First-principles data

When a capacitor stack at 0 V (film: wurtzite Zn0.67Mg0.33O (0001), both electrodes: N-terminated MoN (0001)) (8 cation planes thick, ordered alloy with zigzag chains of the rarer cation, NiAs-type MoN strained to fit the film, abrupt single-domain model) is calculated with r2SCAN+rVV10 (remark: this method missed its lab check; an electrode reconstructed; carriers spilled into the film in r2SCAN+rVV10, so barriers and fields reflect a pinned band edge, not the interface; includes any change in the interface's bonding), the change in the electron barrier on polarization switching (pointing away from the electrode minus toward it) is 0.51 eV and the effective screening length is 0.028 Å.

We ran DFT-r2SCAN on brittle cleavage parallel to the (001) crystallographic plane of orthorhombic ZrSi2 (Cmcm) (C49 structure, axes c < a < b, cut between atomic planes 1.83 Å apart, with Zr and Si outermost on both sides) and found that its density of broken bonds is 32.8 per nm² and its longitudinal elastic stiffness along the plane's normal is 297 GPa.